DFT results

* methylated amorphous SiO2 (a model of SiOCH), with 2.8 Si-CH3 and 1.4 OH per nm², reaction O-H* + Ru(dmbd)(CO)3 → O-Ru(CO)3(dmbd·H)* (Ru(dmbd)(CO)3 = tricarbonyl(2,3-dimethylbutadiene)ruthenium) at a full inhibitor layer of bis(dimethylamino)dimethylsilane (bound by SiMe2(NMe2)2 + H* → SiC4H12N* + C2H7N; 0.7 per nm²), 1.45 nm² cell, gas at 10 Pa: transition-state theory on HSE06-D3(BJ)//r2SCAN+rVV10 (remark: not checked against measurements; one patch of a glass that a learned potential made; the product can fall back, so it assumes a further step that takes 1 s; the slab may have a lower form; with estimated vibrations) log10 of the net rate per site in s⁻¹, ignoring competing reactions (150 °C) -39.7, log10 of the net rate per site in s⁻¹, ignoring competing reactions (250 °C) -35.0, log10 of the net rate per site in s⁻¹, ignoring competing reactions (350 °C) -31.9
* bare W(110) surface, reaction HfCp2Cl2 → Hf(C5H5)2Cl* + Cl* (HfCp2Cl2 = dichlorobis(cyclopentadienyl)hafnium) at a full inhibitor layer of (dimethylamino)trimethylsilane (bound by SiMe3(NMe2) → SiC5H14N* + ½ H2; 2.0 per nm²), 10 Pa gas pressure, 1.48 nm² cell: transition-state theory on rev-vdW-DF2//r2SCAN+rVV10 (remark: not checked against measurements; a product has no bond to the surface, and might desorb; its electronic state is in doubt; the inhibitors move aside, over an unknown barrier; the product can fall back, so it assumes a further step that takes 1 s; with estimated vibrations) log10 of the net rate per site in s⁻¹, ignoring competing reactions (150 °C) -14.7, log10 of the net rate per site in s⁻¹, ignoring competing reactions (250 °C) -14.7, log10 of the net rate per site in s⁻¹, ignoring competing reactions (350 °C) -14.7
* bare Ru(0001), reaction Ru(chd)(CO)3 → C9H7O3Ru* + H* (by C-H scission; Ru(chd)(CO)3 = tricarbonyl(1,3-cyclohexadiene)ruthenium) at a full inhibitor layer of acetylacetone (enol) (bound by Hacac → C5H7O2* + ½ H2; 2.5 per nm²), 1.57 nm² cell, gas at 10 Pa: transition-state theory on optB88-vdW//r2SCAN+rVV10 (remark: not checked against measurements; assumes that the H is carried off; the inhibitors move aside, over an unknown barrier; with estimated vibrations) log10 of the net rate per site in s⁻¹, ignoring competing reactions (150 °C) -8.7, log10 of the net rate per site in s⁻¹, ignoring competing reactions (250 °C) -7.8, log10 of the net rate per site in s⁻¹, ignoring competing reactions (350 °C) -7.2
* amorphous HfO2 with 6.7 OH/nm², reaction Zr(NMe2)4 → ZrC8H24N4(H)* (in which the surface's O-H bond parts, with what it took from the surface in brackets; Zr(NMe2)4 = tetrakis(dimethylamido)zirconium), 10 Pa gas pressure, 1.19 nm² cell: transition-state theory on r2SCAN+rVV10 (remark: this method missed its lab check on sticking probabilities; from a constrained structure, not a true saddle; one patch of a glass that a learned potential made; the product can fall back, so it assumes a further step that takes 1 s; with estimated vibrations) log10 of the net rate per site in s⁻¹, ignoring competing reactions (150 °C) 4.2, log10 of the net rate per site in s⁻¹, ignoring competing reactions (250 °C) 4.1, log10 of the net rate per site in s⁻¹, ignoring competing reactions (350 °C) 2.2, log10 of the net rate per site in s⁻¹, ignoring competing reactions (450 °C) -0.9
* hydroxylated m-ZrO2(-111) with 4.5 bridging OH/nm², reaction [C4H9S]* + MoCl5 → Cl* + [C4H9S]MoCl4 at a full inhibitor layer of butanethiol (bound by BuSH + OH* → C4H9S* + H2O; 3.0 per nm²), 10 Pa gas pressure, 1.33 nm² cell: transition-state theory on optB88-vdW//r2SCAN+rVV10 (remark: not checked against measurements; in the adsorbed product the ligand only bridges to the surface; no saddle was found; the products lie above the transition state; with estimated vibrations) log10 of the net rate per site in s⁻¹, ignoring competing reactions (250 °C) -0.4, log10 of the net rate per site in s⁻¹, ignoring competing reactions (400 °C) 3.8, log10 of the net rate per site in s⁻¹, ignoring competing reactions (550 °C) 4.0
* amorphous WO3 with 4.1 OH per nm² (a model of tungsten's native oxide), reaction MoO2Br2 → MoO2Br* + Br*, 1.46 nm² cell, gas at 10 Pa: transition-state theory on r2SCAN+rVV10 (remark: this method missed its lab check on sticking probabilities; a lower path may exist; a structure isn't fully relaxed; one patch of a glass that a learned potential made; the product can fall back, so it assumes a further step that takes 1 s; the saddle may be that of another motion; with estimated vibrations) log10 of the net rate per site in s⁻¹, ignoring competing reactions (150 °C) -6.9, log10 of the net rate per site in s⁻¹, ignoring competing reactions (250 °C) -8.4, log10 of the net rate per site in s⁻¹, ignoring competing reactions (350 °C) -9.3, log10 of the net rate per site in s⁻¹, ignoring competing reactions (450 °C) -10.0
* clean TiC(100), reaction MoCl5 → MoCl4* + Cl*, 10 Pa gas pressure, 1.21 nm² cell: transition-state theory on optB88-vdW//r2SCAN+rVV10 (remark: r2SCAN+rVV10 missed its lab check on sticking probabilities; the product can fall back, so it assumes a further step that takes 1 s) log10 of the net rate per site in s⁻¹, ignoring competing reactions (150 °C) 1.3, log10 of the net rate per site in s⁻¹, ignoring competing reactions (250 °C) 2.8, log10 of the net rate per site in s⁻¹, ignoring competing reactions (350 °C) 2.5, log10 of the net rate per site in s⁻¹, ignoring competing reactions (450 °C) 2.2
* clean TiN(100), reaction GaMe3 → C3H8Ga* + H* (by C-H scission, with the H going to the surface's N; GaMe3 = trimethylgallium), 10 Pa gas pressure, 1.16 nm² cell: transition-state theory on r2SCAN+rVV10 (remark: this method missed its lab check on sticking probabilities; the product can fall back, so it assumes a further step that takes 1 s; with estimated vibrations) log10 of the net rate per site in s⁻¹, ignoring competing reactions (150 °C) -14.7, log10 of the net rate per site in s⁻¹, ignoring competing reactions (250 °C) -12.5, log10 of the net rate per site in s⁻¹, ignoring competing reactions (350 °C) -12.8, log10 of the net rate per site in s⁻¹, ignoring competing reactions (450 °C) -13.0
* a-Si3N4 with 4.3 NH2/nm² and 4.3 NH/nm², reaction N-H* + MoO2Cl2 → N-MoO2Cl* + HCl at a full inhibitor layer of methanesulfonic acid (bound by MeSO3H + NH2* → CH3SO3* + NH3; 3.4 per nm²), less one molecule per cell,, 10 Pa gas pressure, 1.16 nm² cell: transition-state theory on rev-vdW-DF2//r2SCAN+rVV10 (remark: not checked against measurements; its edge-sharing tetrahedra may be unusually reactive; one patch of a glass that a learned potential made; the slab has a lower form; with estimated vibrations) log10 of the net rate per site in s⁻¹, ignoring competing reactions (250 °C) -6.7, log10 of the net rate per site in s⁻¹, ignoring competing reactions (400 °C) -5.4, log10 of the net rate per site in s⁻¹, ignoring competing reactions (550 °C) -4.6
* amorphous TiO2 with 4.1 OH/nm², reaction O-[C6H11]* + MoCl5 → O-MoCl4* + [C6H11]Cl at a full inhibitor layer of 3-hexyne (bound by hexyne + H* → C6H11*; 2.7 per nm²), less one molecule per cell,, 10 Pa gas pressure, 1.46 nm² cell: transition-state theory on optB88-vdW//r2SCAN+rVV10 (remark: not checked against measurements; an unconfirmed saddle; one patch of a glass that a learned potential made; the separated products may be too high; with estimated vibrations) log10 of the net rate per site in s⁻¹, ignoring competing reactions (250 °C) -2.5, log10 of the net rate per site in s⁻¹, ignoring competing reactions (400 °C) -2.0, log10 of the net rate per site in s⁻¹, ignoring competing reactions (550 °C) -1.9
* bare Cu(111) surface, reaction Ru(tmm)(CO)3 → Ru(tmm)(CO)2* + CO* (Ru(tmm)(CO)3 = tricarbonyl(trimethylenemethane)ruthenium) at a full inhibitor layer of pyridine (bound by pyridine → C5H4N* + ½ H2; 4.7 per nm²), less one molecule per cell,, 10 Pa gas pressure, 1.48 nm² cell: transition-state theory on rev-vdW-DF2//r2SCAN+rVV10 (remark: not checked against measurements; an unconfirmed saddle; the inhibitors move aside, over an unknown barrier; the product can fall back, so it assumes a further step that takes 1 s; with estimated vibrations) log10 of the net rate per site in s⁻¹, ignoring competing reactions (150 °C) -29.4, log10 of the net rate per site in s⁻¹, ignoring competing reactions (250 °C) -26.3, log10 of the net rate per site in s⁻¹, ignoring competing reactions (350 °C) -24.2
* amorphous Al2O3 with 7.2 OH/nm², reaction O-H* + PH3 → O-PH2* + H2, 10 Pa gas pressure, 1.11 nm² cell: transition-state theory on optB88-vdW//r2SCAN+rVV10 (remark: r2SCAN+rVV10 missed its lab check on sticking probabilities; includes a surface proton's move; one patch of a glass that a learned potential made; other bonds change too; the slab has a lower form) log10 of the net rate per site in s⁻¹, ignoring competing reactions (150 °C) -21.4, log10 of the net rate per site in s⁻¹, ignoring competing reactions (250 °C) -17.2, log10 of the net rate per site in s⁻¹, ignoring competing reactions (350 °C) -14.3, log10 of the net rate per site in s⁻¹, ignoring competing reactions (450 °C) -12.2